Simulation summary

Q: What does DFT (LDA) give for an InGa2P3(100) slab (space group C2/m) (17.9 Å film)?
A: The ionization energy is 4.70 eV.

Task: estimate the hybrid DFT (HSE06) result for the neutral point defect C_i in Ca2Ni4ZnP3 (space group P-4m2) (30-atom cell, from the pure elements) (remark: doubtful: it includes the strain energy of another functional's geometry).
Answer: formation energy 2.19 eV

Task: estimate the DFT (r2SCAN) result for the (10-11) surface of VNi6Ge6 (space group P6/mmm) (7.5 Å film).
Answer: surface energy 1.33 J/m2

Task: estimate the hybrid DFT (HSE06) result for the point defect Sb_As in Ga4N3As (space group Pm) (1 in 4).
Answer: calculated widest gap near the Fermi level 0.434 eV and calculated gap between filled and empty levels 0.000 eV